Computed values

a free-standing (111) film of 5 cation layers cut from polar orthorhombic (Pca21) HfO2, polar axis c, with 4 HF taken up on each face per 45 Å² cell; LDA on r2SCAN+rVV10 geometries (remark: not checked against measurements); energy of the parent bulk crystal relative to the bulk monoclinic (P21/c) phase 48.6 meV per cation
free-standing (100) slab of polar orthorhombic (Pca21) Hf0.5Zr0.5O2 with 4 cation layers, polar axis along c, alternating Hf and Zr planes, clean surfaces; LDA on r2SCAN+rVV10 geometries (remark: not checked against measurements); energy of the parent bulk crystal relative to the bulk monoclinic (P21/c) phase 43.3 meV per cation
a free-standing (001) film of 6 cation layers cut from tetragonal (P42/nmc) ZrO2, indexed on a 3.6 × 3.6 × 5.2 Å cell, with 1 × (3 O replaced by 2 N) on each face per 26 Å² cell; PBEsol on r2SCAN+rVV10 geometries (remark: not checked against measurements); energy of the parent bulk crystal relative to the bulk monoclinic (P21/c) phase 78.7 meV per cation